bcc tantalum, (1 1 1) facet, film thickness 10.4 Å | spline MEAM (force field) | surface energy 3.55 J/m²; vs observed: Ta (Im-3m): mean surface energy = 2.5 J/m² (solid at melting point)
SnGeSTe (Cm) | r2SCAN | volume 27.1 Å³ per atom
aluminum niobate (AlNbO$_{4}$) (Cmmm), (0 1 0) facet, film thickness 6.5 Å | PBE | electron affinity 4.27 eV
GaCuSeTe (Cc) | PBE (remark: doubtful: the gap is so narrow that the bands may be inverted) | hole mass (harmonic mean over directions) 0.081 m_e